Simulation summary

With DFT-r2SCAN, we obtain for ordered BaIn1.5Ga2Al0.5 (space group P-4m2) a mean Bader effective charge QB of Ba of 1.23 e, a mean Bader effective charge QB of In of -0.21 e, a mean Bader effective charge QB of Ga of -0.56 e and a mean Bader effective charge QB of Al of 0.42 e.
Calculations on La6SeCl8 (space group R-3) with r²SCAN+rVV10 yield a mean Bader effective charge QB of La of 1.49 e, a mean Bader effective charge QB of Se of -1.65 e and a mean Bader effective charge QB of Cl of -0.91 e.
Calculations on ScRuB4 (space group Pbam) with DFT-r2SCAN yield a mean Bader effective charge QB of Sc of 1.72 e, a mean Bader effective charge QB of Ru of 0.01 e and a mean Bader effective charge QB of B of -0.43 e.
With r²SCAN+rVV10, we obtain for LaMg2Sb2 (space group I4/mmm) a mean Bader effective charge QB of La of 1.45 e, a mean Bader effective charge QB of Mg of 1.52 e and a mean Bader effective charge QB of Sb of -2.25 e.
Calculations on Y2Ag3Sn (space group Fmmm) with DFT-r2SCAN yield a mean Bader effective charge QB of Y of 1.68 e, a mean Bader effective charge QB of Ag of -0.82 e and a mean Bader effective charge QB of Sn of -0.90 e.
Calculations on Ba2Mn2AlF11 (space group P32) with r²SCAN+U yield a mean Bader effective charge QB of Ba of 1.76 e, a mean Bader effective charge QB of Mn of 1.64 e, a mean Bader effective charge QB of Al of 2.63 e and a mean Bader effective charge QB of F of -0.86 e.
With DFT-r2SCAN, we obtain for Zr4Fe3Rh (space group Pmmm) a mean Bader effective charge QB of Zr of 1.31 e, a mean Bader effective charge QB of Fe of -1.18 e and a mean Bader effective charge QB of Rh of -1.71 e.
Calculations on YbMo2Al4 (space group I4/mmm) with DFT-r2SCAN yield a mean Bader effective charge QB of Yb of 1.32 e, a mean Bader effective charge QB of Mo of -0.88 e and a mean Bader effective charge QB of Al of 0.11 e.
Calculations on CaRuIrGe2 (space group I-4m2) with DFT-r2SCAN yield a mean Bader effective charge QB of Ca of 1.44 e, a mean Bader effective charge QB of Ru of -0.45 e, a mean Bader effective charge QB of Ir of -1.01 e and a mean Bader effective charge QB of Ge of 0.01 e.
With DFT-r2SCAN, we obtain for FeCu2Al3 (space group Cmmm) a mean Bader effective charge QB of Fe of -2.09 e, a mean Bader effective charge QB of Cu of -1.36 e and a mean Bader effective charge QB of Al of 1.60 e.
With r²SCAN+rVV10, we obtain for Ag2MgAlTe4 (space group I-4) a mean Bader effective charge QB of Ag of 0.16 e, a mean Bader effective charge QB of Mg of 1.59 e, a mean Bader effective charge QB of Al of 1.99 e and a mean Bader effective charge QB of Te of -0.97 e.
With r²SCAN+rVV10, we obtain for Li2Tl3InI6 (space group C2/m) a mean Bader effective charge QB of Li of 0.92 e, a mean Bader effective charge QB of Tl of 0.58 e, a mean Bader effective charge QB of In of 0.62 e and a mean Bader effective charge QB of I of -0.70 e.
With r²SCAN+rVV10, we obtain for Cs2TaSeBr5 (space group I4mm) a mean Bader effective charge QB of Cs of 0.85 e, a mean Bader effective charge QB of Ta of 2.17 e, a mean Bader effective charge QB of Se of -0.75 e and a mean Bader effective charge QB of Br of -0.62 e.
Calculations on MnIr2Te6 (space group C2/m) with DFT-r2SCAN yield a mean Bader effective charge QB of Mn of 0.83 e, a mean Bader effective charge QB of Ir of -0.37 e and a mean Bader effective charge QB of Te of -0.01 e.
Calculations on BaIr2Sn2 (space group I4/mmm) with DFT-r2SCAN yield a mean Bader effective charge QB of Ba of 1.29 e, a mean Bader effective charge QB of Ir of -0.93 e and a mean Bader effective charge QB of Sn of 0.29 e.
With DFT-r2SCAN, we obtain for ScMg (space group Pmmn) a mean Bader effective charge QB of Sc of 0.42 e and a mean Bader effective charge QB of Mg of -0.42 e.